tetragonal barium tin fluoride (Ba$_{4}$Sn$_{2}$F) (I4/mmm, #139); DFT-r2SCAN; volume: 38.6 Å³ per atom
monoclinic Mn$_{3}$(PO$_{4}$)$_{2}$ (P2$_{1}$/c, #14); r²SCAN+U; DOS effective mass m$_{d}$* of the conduction band: 0.53 m_e; effective density of states for electrons at room temperature: 9.7e+18 cm^-3; energy separation to the next conduction band of the same spin: 0.91 eV; m$_{h}$*: 6.8 m_e; m$_{h}$* (DOS): 6.3 m_e; effective density of states for holes at room temperature: 3.9e+20 cm^-3
tetragonal Ca$_{3}$MgAg$_{2}$ intermetallic (P4/mmm, #123); DFT-r2SCAN; volume-normalized absorption cross section of a small nanosphere in water (400–700 nm): 43 μm²/μm³; volume-normalized absorption cross section of a small nanosphere in water (700–1350 nm): 6.7 μm²/μm³
LiAcAsH (P4/nmm); DFT-r2SCAN; E above hull: 0.0 meV/atom; cohesive energy: 3.71 eV atom⁻¹; D$_{calc}$: 6.64 g cm⁻³; energy of formation including the spin-orbit interaction: -1.131 eV atom⁻¹
orthorhombic (NH$_{4}$)$_{2}$MoS$_{4}$ (Pnma, #62); r²SCAN+rVV10; S 3p PDOS per atom integrated over occupied states: 4.6; occupied S 3p band center relative to the valence band maximum: -1.76 eV
Ba7SrAu3 (Cm); r²SCAN+rVV10; volume: 50.9 Å³ per atom
rhombohedral copper platinum telluride (Cu$_{3}$Pt$_{3}$Te$_{8}$) (R$\bar{3}$m, #166); r²SCAN+rVV10; interband ε$_{2}$ at 0.5 eV: 27; interband ε$_{2}$ at 0.75 eV: 20; interband ε$_{2}$ at 1 eV: 21; interband ε$_{2}$ at 1.25 eV: 19; interband ε$_{2}$ at 1.5 eV: 21; interband ε$_{2}$ at 2 eV: 17
MnIrGe2 (C2/m); DFT-r2SCAN; Mn 3d PDOS per atom integrated over occupied states: 5.8; band center ε_3d − E$_{F}$ of occupied Mn states: -2.63 eV; Ir 5d PDOS per atom integrated over occupied states: 8.0; band center ε_5d − E$_{F}$ of occupied Ir states: -3.43 eV; Ge 4s PDOS per atom integrated over occupied states: 1.5; band center ε_4s − E$_{F}$ of occupied Ge states: -9.27 eV